DFT results

1. tetragonal VMoO5 (P4/n), In replacing vanadium (In_V), on 1 of 4 sublattice sites: HISS theoretical ε(lowest unoccupied) − ε(highest occupied) 2.922 eV, net spin magnetisation per cell 2 μB, maximum local spin moment 0.785 μB
2. cubic Te (Pm-3m), (311) surface, 10.5-Å-thick slab: r2SCAN+D3(BJ)+SOC (remark: doubtful: the cells may differ in a second way, such as a distortion that only some of them made, so their differences needn't come from the stated change) surface energy σ 0.31 J/m2